crystal, symmetry, system, theory, r.m.s. atomic displacement √⟨u²⟩ relative to the lattice sites [angstrom], "maximum principal strain of any cell against the equal-volume ideal crystal, uncertainty up to 2 percentage points [%]"
Ir, Fm-3m, "randomly distributed substitutional Mg on Ir sites, 5.8 for every 100 atomic sites of the perfect crystal", DFT (PBEsol), 0.02, 0.1